First-principles data

According to DFT-PBEsol, a neutral Fe antisite on the Li site in Li₂FeCl₄ (lithium iron(II) chloride) in #65 (simulation box of 28 atoms) has an average outward displacement of the defect's nearest neighbors of -0.071 Å and a max. displacement of host atoms of 0.196 Å.
According to DFT-PBEsol, the (10-10) surface of Sc2YN3 in P-3m1 (8.5 Å film) has a γ_surf of 3.1 J m⁻².
According to DFT-HSE06, a (001)-cut slab of YSb (yttrium antimonide) (about 9 Å thick, with lanthanum in place of the outermost yttrium) (remark: doubtful: the step to a band edge, which was taken from another method's bands, may not hold here) has a computed VBM–CBM gap of 0.0 eV.
At the HSE06@PBE level, a neutral missing O atom (6-fold site) in BaPbZr₂O₆ in #38 (simulation box of 30 atoms) shows a computed maximum gap around the Fermi energy of 3.702 eV.